Simulation summary

tBuCOOH adsorbed on dried amorphous SiO2, with strained, exposed Si and 1.4 free OH per nm² (coverage 0.69 per nm², reacted: split into C5H9O2 (on Si) and H (on O), 1 O-H bond opened) was studied in ωB97M-V//r2SCAN+rVV10 (remark: the same calculation in r2SCAN+rVV10 missed its lab check; one small patch, and a learned potential made the glass; the surface is metastable, as it has a lower form; other products may be lower), where its reactive adsorption energy relative to the gas-phase molecule (negative = exothermic) equals -3.01 eV.